GaLiGe₂Te₆ (Cc) was studied in HSEsol, where its formation energy equals -0.3 eV per atom.
Experimentally, HfSrO3 (Pnma) has a formation enthalpy of -426.26 kcal/mol (298 K). Within HSE, orthorhombic HfSrO₃ (Pnma) is found to have a formation energy of -3.5 eV per atom.
Ti4Fe (I4/m) was studied in r²SCAN, where its formation energy equals -0.1 eV per atom.
Within r2SCAN+rVV10, Na2Ge(OH)6 (R-3) is found to have a formation energy of -1.5 eV per atom.
Within r²SCAN, BaMg₂As₂O₈ (R-3) is found to have a formation energy of -2.4 eV per atom.
SrLa2O4 (Fd-3m) was studied in r²SCAN, where its formation energy equals -3.4 eV per atom.
BaSF (C2/m) was studied in r²SCAN, where its formation energy equals -2.9 eV per atom.
IrLaSi (P2₁3) was studied in r²SCAN, where its formation energy equals -1.1 eV per atom.